* α-cristobalite SiO2(101) surface with 4.9 single silanol groups per nm², band of the Si-O stretch of O bonded to Al and Si (mixed with the Al-O stretch of O bonded to Al and Si; one mode per cell) at the reacting site after the step O-SiMe3* + AlMe3 → O-AlMe2* + SiMe4 (earlier: SiMe3(NMe2) binds at O-H and loses NMe2 as HNMe2), 1.6 nm² cell: PBEsol (remark: not checked against measurements; the product may have lower forms; rough, from few k-points) integrated IR absorption intensity per cell, summed over both in-plane polarisations 210 km/mol